cleavage of fluorine from surface-bound SiF2, with SiF and F both staying adsorbed, on TaSi2(10-12) terminated by silicon; rev-vdW-DF2 (remark: not checked against measurements); energy change of the surface reaction, each species adsorbed on its own -0.14 eV
amorphous InGaZnO4, O atom (bonded to 1 In, 1 Ga and 2 Zn; 3.88 Å from the defect) at an O vacancy (charge +2; the missing O was bonded to 1 In, 1 Ga and 1 Zn; nearest metals In at 2.1 Å, Ga at 2.3 Å, Zn at 2.4 Å, In at 3.0 Å and In at 3.4 Å); r2SCAN (remark: such values missed their lab check; a learned potential made the glass); electric quadrupole coupling constant C_Q of the O-17 nucleus -3.36 MHz; η (EFG) 0.29
dissociation of adsorbed SiH2CH3 into adsorbed SiHCH3 and H on the Ni/Si-terminated NiSi(111) surface; rev-vdW-DF2; TS Si···H distance (bond cleavage) 2.17 Å; abs(ν_imag) at the TS, rigid slab 667 cm^-1; net Bader charge on the adsorbate in the activated complex 0.12 e; E_ZPE(TS) − E_ZPE(IS) -0.07 eV
amorphous In-Ga-Zn oxide (In:Ga:Zn = 2:1:1), O atom (bonded to 3 In and 1 Zn; 3.96 Å from the defect) at interstitial H (charge +1; as a hydroxyl; nearest metals Zn at 2.3 Å, Zn at 2.3 Å, In at 2.6 Å, Ga at 2.8 Å and In at 3.0 Å); r2SCAN (remark: such values missed their lab check; a learned potential made the glass); electric quadrupole coupling constant C_Q of the O-17 nucleus -2.94 MHz; η (EFG) 0.48
the reaction SiH2CH3* → CH3* + SiH2* on Si-terminated tetragonal MoSi2(112); RPBE//rev-vdW-DF2 (remark: not checked against measurements); energy change of the surface reaction, each species adsorbed on its own -0.19 eV
diamond-cubic Ge [Fd-3m], pair made of interstitial oxygen and a single vacancy (O_i–v_Ge), at the measured lattice, charge -1, spin 1/2, about Cs symmetry, nucleus: Ge with 4 Ge at 2.46 to 2.55 Å, 5.55 Å from the atom with the most spin; HSE06 (remark: probably depends on the cell's size; sensitive to the k-mesh; the isotropic part lacks core polarization); isotropic ⁷³Ge hyperfine constant -37.3 MHz; ⁷³Ge anisotropic hf coupling A_aniso (A∥ = A_iso + 2A_aniso) -2.47 MHz
Sn_W with an adjacent S vacancy in freestanding single-layer 2H-WS2; r2SCAN+rVV10 (remark: not checked against measurements); formation energy when neutral (from α-Sn, bcc W and α-S) 7.16 eV
O-site Cl in amorphous In-Zn mixed oxide ([In]:[Zn] = 2:1), at an O site originally bonded to Zn at 1.87 Å, In at 2.04 Å, Zn at 2.05 Å; r2SCAN (remark: a learned potential made the glass; not checked against measurements; one site in one model; in a larger cell the conduction band may take its electrons); (1+/1-) defect level below the bottom of the conduction band -0.90 eV
methylated amorphous SiO2 (a model of SiOCH), with 2.8 Si-CH3 and 1.4 OH per nm², reaction [C4H9O3P]H* + MoO2Cl2 → [C4H9O3P]MoO2Cl* + HCl at a full inhibitor layer of butylphosphonic acid (bound by BuPO3H2 + OH* → PC4H10O3* + H2O; 0.7 per nm²), 1.45 nm² cell, gas at 10 Pa; transition-state theory on HSE06-D3(BJ)//r2SCAN+rVV10 (remark: not checked against measurements; from a constrained structure, not a true saddle; one patch of a glass that a learned potential made; the constraint may raise the top; the slab may have a lower form; with estimated vibrations); Arrhenius activation energy for reaction from the adsorbed state (400 °C) 0.61 eV; log10 of the first-order rate constant for reaction of the adsorbed species, in s⁻¹, at 400 °C 8.6; log10 of the reactive sticking coefficient at 400 °C -1.6
Al [Fm-3m], Pt on Al's site; PBEsol (remark: this method missed its lab check); ΔEf at a hydrostatic volume change ΔV/V0 = -1.5% -52 meV; ΔEf at a hydrostatic volume change ΔV/V0 = +1.5% 54 meV; ΔEf at -2% biaxial strain in the (111) plane -56 meV; ΔEf at +2% biaxial strain in the (111) plane 84 meV; strain-induced shift in formation energy, uniaxial stress along [100], ε = -1% -5 meV; strain-induced shift in formation energy, uniaxial stress along [100], ε = +1% 17 meV
Sn at the Σ5 (210)[001] symmetric tilt grain boundary in fcc Ir, substituting for Ir, 3.03 solute atoms per nm²; PBEsol + SOC + Landauer transport (remark: the same calculation in r2SCAN missed its lab check on pure metals' clean boundaries; may not be converged); additional specific resistance due to the solute 0.185 fΩ m²; resistance–area product (RA) 0.682 fΩ m²; average reflection probability R 57.2 %; Landauer conductance per unit area 0.8383 ×10¹⁵ S/m²
Mg-substituted Pbca ZrO2 (antipolar orthorhombic), Mg/(all cations) = 3.12%, compensating O vacancy site fraction = 1.56%, clamped to the polar phase's (001) plane at +1% biaxial strain, in its own lowest orientation, one quasi-random Zr31MgO63 cell; LDA (remark: not checked against measurements); smallest pseudocubic lattice constant 4.951 Å; length of the middle pseudocubic axis 5.064 Å; longest pseudocubic lattice constant 5.255 Å
SiMe3Cl adsorbed on Si(111), with one Cl on each top Si atom, coverage 0.87 per nm², intact; r2SCAN+rVV10; net atoms-in-molecules (Bader) charge on the adsorbate 0.01 e; change in vacuum level on adsorption -0.23 eV
Y/W co-doped tetragonal Hf0.5Zr0.5O2 (P42/nmc) with 12.5% Y and 6.25% W on the cation sites, stress-free, one quasi-random Hf13Zr13Y4W2O64 cell; HSE06 (remark: not checked against measurements; the tetragonal cell is distorted, and is tetragonal only on average); computed band gap Eg (counting any defect levels) 4.62 eV
reaction TiCpCl3* + SiI3* → TiCpCl2* + SiClI3* on Si-terminated TiSi(210) (axes b < c < a); rev-vdW-DF2 (remark: this method puts whole depositions too far uphill; an adsorbate has partly split); energy change of the surface reaction, each species adsorbed on its own 0.11 eV
isolated neutral Cl–Tc atom pair, lowest electronic state found, spin-unrestricted; scalar-relativistic r2SCAN; N↑ − N↓ at 0.25 Å separation 4; N↑ − N↓ at 0.3 Å separation 4; N↑ − N↓ at 0.35 Å separation 2; N↑ − N↓ at 0.4 Å separation 2; N↑ − N↓ at 0.45 Å separation 2; N↑ − N↓ at 0.5 Å separation 2